Computed values

- C on Si's site with added H near the interface of nitrided SiO2 on 4H-SiC(11-20), 6.8 Å into the 4H-SiC from interface 1: r2SCAN (remark: one site in one model; shallow levels aren't counted; the passivant doesn't stay bonded at the defect) q(EF = E_VBM), 4H-SiC 1 e, q at EF = E_CBM (4H-SiC) -1 e